Computed values

We ran ωB97M(2)//PBE0-D3(BJ) on the gas-phase reaction Ru(CH2CHCH2)2(cod) → Ru(CH2CHCH2)2 + cod (cod: 1,5-cyclooctadiene) (remark: not checked against measurements; far from the other functionals; a ground state's spin is unsure) and found that its Δ_rH(298 K) is 277.6 kJ/mol.

We ran ωB97M-V//ωB97X-D3(BJ) on the gas-phase reaction ZrCl4 + H2O2 → Zr(OOH)Cl3 + HCl (remark: this method missed its lab check on transition metals' reaction enthalpies) and found that its Δ_rH(298 K) is -2.8 kJ/mol, its Gibbs free energy of reaction at 100 °C and 1 bar is -2.1 kJ/mol, its Gibbs free energy of reaction at 200 °C and 1 bar is -1.9 kJ/mol, its Gibbs free energy of reaction at 300 °C and 1 bar is -2.0 kJ/mol and its Gibbs free energy of reaction at 400 °C and 1 bar is -2.1 kJ/mol.

We ran ωB97M-V//ωB97X-D3(BJ) on the gas-phase protolysis Ru(EtCp)2 + N2H4 → Ru(NH2NH)(EtCp) + EtCpH (EtCpH: 1-ethylcyclopentadiene) (remark: this method missed its lab check on transition metals' reaction enthalpies) and found that its Δ_rH(298 K) is 236.5 kJ/mol, its Gibbs free energy of reaction at 100 °C and 1 bar is 220.0 kJ/mol, its Gibbs free energy of reaction at 200 °C and 1 bar is 215.7 kJ/mol, its Gibbs free energy of reaction at 300 °C and 1 bar is 211.5 kJ/mol and its Gibbs free energy of reaction at 400 °C and 1 bar is 207.3 kJ/mol.

When the gas-phase ligand exchange SiHCl3 + Al(C2H5)3 → SiCl3CH2CH3 + AlH(C2H5)2 is calculated with CCSD(T)//ωB97X-D3(BJ) (remark: not checked against measurements), the Δ_rH(298 K) is -27.1 kJ/mol.

When the gas-phase reaction Mo((CH3)3CN)2(N(CH3)2)2 → Mo(CH3C(CH3)N)((CH3)3CN)(N(CH3)2)2 + CH3 is calculated with optB88-vdW//PBE0-D3(BJ) (remark: not checked against measurements), the Δ_rH(298 K) is 256.0 kJ/mol.

When the gas-phase reaction Al(CH2CHCH2)(C2H5)2 → Al(C2H5)2 + CH2CHCH2 is calculated with rev-vdW-DF2//PBE0-D3(BJ) (remark: not checked against measurements), the Δ_rH(298 K) is 270.0 kJ/mol.

We ran CCSD(T)//PBE0-D3(BJ) on the gas-phase reaction TaH(OEt)4 → Ta(OEt)3 + EtOH (remark: not checked against measurements) and found that its ΔH_rxn at 298 K is 245.3 kJ/mol.

We ran ωB97M-V//ωB97X-D3(BJ) on the vapor-phase ligand metathesis of BCl3 with Al(CH3)3 giving BCl2CH3 and Al(CH3)2Cl (remark: not checked against measurements) and found that its Δ_rH(298 K) is -114.2 kJ/mol, its Gibbs free energy of reaction at 100 °C and 1 bar is -119.8 kJ/mol, its Gibbs free energy of reaction at 200 °C and 1 bar is -121.1 kJ/mol, its Gibbs free energy of reaction at 300 °C and 1 bar is -122.4 kJ/mol and its Gibbs free energy of reaction at 400 °C and 1 bar is -123.6 kJ/mol.